Calculated properties

Calculations on the (11-20) face of SrNi<sub>2</sub>F<sub>6</sub> (space group P-31m) (7.8 Å film) with DFT (PBEsol) yield a net magnetization of 0.44 Bohr magnetons per atom.

With DFT (r2SCAN), we obtain for V5Te4 (space group I4/m) (remark: doubtful) a net magnetization of 0.96 Bohr magnetons per atom.

With hybrid DFT (HSE06), we obtain for ErCu2In (space group Fm-3m, No. 225) a net magnetization of 0.76 Bohr magnetons per atom.

With HSEsol, we obtain for Ru2IrCo (space group P-6m2) a net magnetization of 0.60 Bohr magnetons per atom.

Calculations on the (110) face of RhPdNiAl (space group F-43m) (4.2 Å film) with HSE12s yield a net magnetization of 0.46 Bohr magnetons per atom.

With DFT-LDA, we obtain for FeSeF (space group P3m1) a net magnetization of 0.99 Bohr magnetons per atom.

With DFT (r2SCAN), we obtain for Sr2CuSi2O7 (space group P-421m) a net magnetization of 0.08 Bohr magnetons per atom.

With HISS, we obtain for the (11-20) face of SrMnF<sub>6</sub> (space group R-3m) (3.6 Å film) a net magnetization of 0.38 Bohr magnetons per atom.

Calculations on hexagonal CsVCl<sub>3</sub> with EV93 (remark: not the ground state) yield a net magnetization of 0.60 Bohr magnetons per atom.

Calculations on SmCu2Sn2 (space group P4/nmm) with HSE03 yield a net magnetization of 1.20 Bohr magnetons per atom.

Calculations on the (10-10) face of Co<sub>5</sub>Ni (space group P-62m) (3.7 Å film) with DFT (r2SCAN) yield a net magnetization of 1.78 Bohr magnetons per atom.

Calculations on the (11-20) face of RuNi<sub>3</sub>Cu<sub>2</sub> (space group P3m1) (7.6 Å film) with HISS yield a net magnetization of 0.72 Bohr magnetons per atom.

With r2SCAN+rVV10, we obtain for the (100) surface of Fe7Ir (space group I4/mmm) (8.0 Å film) a net magnetization of 2.60 Bohr magnetons per atom.

Calculations on UNCl (space group P4/nmm) with PBEsol+U yield a net magnetization of 0.67 Bohr magnetons per atom.

With DFT (PBEsol), we obtain for the (11-20) surface of RuCo2Ni (space group R3m) (7.6 Å film) a net magnetization of 0.93 Bohr magnetons per atom.

With DFT (r2SCAN), we obtain for the (100) face of MgMnP (space group P4/nmm) (3.7 Å film) a net magnetization of 1.33 Bohr magnetons per atom.

With vdW-DF-C09, we obtain for a (001) film of VFe2Pt2 (about 8 Å thick ({110} on the underlying tetragonal axes)) (remark: doubtful) a net magnetization of 0.86 Bohr magnetons per atom.

Calculations on CrMn<sub>3</sub>Te<sub>8</sub> (space group R-3m) with rVV10 yield a net magnetization of 0.96 Bohr magnetons per atom.

Calculations on Pd3MnS4 (space group P42/m) with DFT (PBEsol) yield a net magnetization of 0.46 Bohr magnetons per atom.

Calculations on Sc3MnNi2 (space group P4/mmm) with DFT (r2SCAN) yield a net magnetization of 0.59 Bohr magnetons per atom.

With DFT (r2SCAN), we obtain for Fe2Pd12ZnHg (space group I4/mmm) a net magnetization of 0.61 Bohr magnetons per atom.

Calculations on VNi<sub>5</sub>P (space group P4/mmm) with hybrid DFT (HSE06) yield a net magnetization of 0.30 Bohr magnetons per atom.

Calculations on DyAu2In(110) (space group Fm-3m, No. 225) (4.9 Å slab) with DFT (PBEsol) yield a net magnetization of 1.14 Bohr magnetons per atom.

With LDA+U, we obtain for the (0001) face of AmCl<sub>3</sub> (space group P6<sub>3</sub>/m) (4.1 Å film) a net magnetization of 1.50 Bohr magnetons per atom.

With hybrid DFT (HSE06), we obtain for the (110) face of Mn<sub>2</sub>Fe<sub>3</sub>Pt<sub>2</sub>Ni<sub>3</sub> (space group P4mm) (7.3 Å film) (remark: not the ground state) a net magnetization of 2.16 Bohr magnetons per atom.

Calculations on ScCo2Sn (space group P4/mmm) with AM05 yield a net magnetization of 0.21 Bohr magnetons per atom. Measurements on ScCo2Sn (Fm-3m) find a saturation moment per atom of 0.255 μB (at 4.2 or 5 K).

Calculations on LaMoO<sub>4</sub> (space group I4<sub>1</sub>/amd) with hybrid DFT (HSE06) yield a net magnetization of 0.17 Bohr magnetons per atom.

Calculations on CrAu8Ag2 (space group P-1) with HISS (remark: not the ground state) yield a net magnetization of 0.41 Bohr magnetons per atom.

With hybrid DFT (HSE06), we obtain for the (110) surface of TiMnIrSn (space group F-43m) (4.4 Å film) (remark: doubtful) a net magnetization of 0.79 Bohr magnetons per atom.

Calculations on the (001) face of ScFe<sub>4</sub>Si<sub>2</sub> (space group P4<sub>2</sub>/mnm) (3.7 Å film) with hybrid DFT (HSE06) yield a net magnetization of 1.86 Bohr magnetons per atom.

With PBEsol+SOC, we obtain for a (0001) film of Ba (about 14 Å thick, with Eu for the outermost Ba) a net magnetization of 3.66 Bohr magnetons per atom.

Calculations on LuFe<sub>4</sub>Ge<sub>2</sub> (space group P4<sub>2</sub>/mnm) with DFT (PBEsol) yield a net magnetization of 0.52 Bohr magnetons per atom.